We ran rev-vdW-DF2 on F2(ads) on clean Pt(111) (coverage 0.94 per nm², reacted: split into 2 × F (on Pt), 1 F-F bond opened) and found that its shortest bond from adsorbate F to surface Pt is 1.96 Å.